Calculated properties

[r²SCAN] YAgS2 (P-421m): energy of formation = -1.6 eV/atom
[r²SCAN] Zn3NaCsO4 (#8): energy of formation = -1.5 eV/atom